Simulation summary

Calculations on intact adsorbed MoF6 on wurtzite (B4) ZnO with a bare (10-10) surface (coverage 0.75 × 10¹⁴ cm⁻²) with r2SCAN on r2SCAN+rVV10 geometries (remark: at best metastable, as a reacted form is lower; a bond of the surface opens) yield a shift of the vacuum level by the adsorbate (relative to the adsorbate-free surface) of 0.67 eV.

Calculations on the adsorbed product of the step S-H* + SiH3(NiPr2) → S-SiH3* + HNiPr2 on (SH + H)/Ge(100)-(2×1) (one pair per dimer, all SH on one side of the row) (coverage 0.78 × 10¹⁴ cm⁻²) with r2SCAN on r2SCAN+rVV10 geometries (remark: the product may have lower forms) yield a shift of the vacuum level by the adsorbate (relative to the adsorbate-free surface) of -0.04 eV.